Simulation summary

Ag, -1.5% (001) biaxial strain by DFT-PBEsol => resistivity times mean free path, ρλ (in the basal plane) 8.361 10⁻¹⁶ Ω m², resistivity times mean free path, ρλ (along c) 8.292 10⁻¹⁶ Ω m², energy relative to the unstrained cell 1.716 meV/atom, mean in-plane stress, positive in tension -1.694 GPa
WVN (space group P4/nmm) by DFT-PBEsol => resistivity times mean free path, ρλ (in the basal plane) 5.848 10⁻¹⁶ Ω m², resistivity times mean free path, ρλ (along c) 48.74 10⁻¹⁶ Ω m², Poisson's ratio (Hill average) 0.287, longitudinal speed of sound in a polycrystal 6.538 km/s, transverse speed of sound in a polycrystal 3.575 km/s, elastic Debye temperature 535.8 K
L11 PtCu (space group R-3m) by DFT-PBE => resistivity times mean free path, ρλ (in the basal plane) 6.686 10⁻¹⁶ Ω m², resistivity times mean free path, ρλ (along c) 15.23 10⁻¹⁶ Ω m²
TaNbRu2 (space group P4/mmm) by DFT-r2SCAN => resistivity times mean free path, ρλ (in the basal plane) 8.222 10⁻¹⁶ Ω m², resistivity times mean free path, ρλ (along c) 8.195 10⁻¹⁶ Ω m²
rock-salt TiC (space group Fm-3m), +1.2% biaxial strain in the (001) plane by DFT-PBEsol => resistivity times mean free path, ρλ (in the basal plane) 23.86 10⁻¹⁶ Ω m², resistivity times mean free path, ρλ (along c) 25.34 10⁻¹⁶ Ω m², energy relative to the unstrained cell 5.260 meV/atom, mean in-plane stress, positive in tension 6.940 GPa
Pt, +1.5% (001) biaxial strain by DFT-PBE => resistivity times mean free path, ρλ (in the basal plane) 3.690 10⁻¹⁶ Ω m², resistivity times mean free path, ρλ (along c) 3.585 10⁻¹⁶ Ω m², energy relative to the unstrained cell 3.637 meV/atom, mean in-plane stress, positive in tension 2.583 GPa
AlB2-type YB2, ε_biax = -3.6% in the (0001) plane, all other strains zero by DFT-PBEsol => resistivity times mean free path, ρλ (in the basal plane) 8.709 10⁻¹⁶ Ω m², resistivity times mean free path, ρλ (along c) 13.69 10⁻¹⁶ Ω m², energy relative to the unstrained cell 44.30 meV/atom, mean in-plane stress, positive in tension -17.66 GPa
bcc Ta, -0.75% (001) biaxial strain by DFT-r2SCAN => resistivity times mean free path, ρλ (in the basal plane) 4.252 10⁻¹⁶ Ω m², resistivity times mean free path, ρλ (along c) 4.416 10⁻¹⁶ Ω m², energy relative to the unstrained cell 1.471 meV/atom, mean in-plane stress, positive in tension -1.823 GPa
tetragonal YC2 (space group I4/mmm) by DFT-PBEsol => resistivity times mean free path, ρλ (in the basal plane) 11.60 10⁻¹⁶ Ω m², resistivity times mean free path, ρλ (along c) 8.024 10⁻¹⁶ Ω m²
rock-salt NbC (space group No. 225), ε_biax = +1.6% in the (001) plane, all other strains zero by DFT-r2SCAN => resistivity times mean free path, ρλ (in the basal plane) 7.310 10⁻¹⁶ Ω m², resistivity times mean free path, ρλ (along c) 7.298 10⁻¹⁶ Ω m², energy relative to the unstrained cell 13.17 meV/atom, mean in-plane stress, positive in tension 11.26 GPa
Cu, -0.75% (001) biaxial strain by DFT-r2SCAN => resistivity times mean free path, ρλ (in the basal plane) 6.538 10⁻¹⁶ Ω m², resistivity times mean free path, ρλ (along c) 6.498 10⁻¹⁶ Ω m², energy relative to the unstrained cell 0.728 meV/atom, mean in-plane stress, positive in tension -1.288 GPa
TiWC (space group No. 156) by DFT (LDA) => resistivity times mean free path, ρλ (in the basal plane) 48.93 10⁻¹⁶ Ω m², resistivity times mean free path, ρλ (along c) 35.01 10⁻¹⁶ Ω m²